Computed values

[r2SCAN+rVV10] C19H16FeOS (P1): electrons per atom (filled shells, Fe 3d) = 6.7, band centre from the valence band top (filled shells, Fe 3d) = -0.62 eV, electrons per atom (filled shells, H 1s) = 0.7, band centre from the valence band top (filled shells, H 1s) = -6.89 eV, electrons per atom (filled shells, C 2p) = 2.8, band centre from the valence band top (filled shells, C 2p) = -5.51 eV
[r2SCAN meta-GGA] Ba2SbO2Se2 (I4/mmm): electrons per atom (filled shells, O 2p) = 5.1, band centre from the Fermi level (filled shells, O 2p) = -3.62 eV, electrons per atom (filled shells, Se 4p) = 5.0, band centre from the Fermi level (filled shells, Se 4p) = -2.04 eV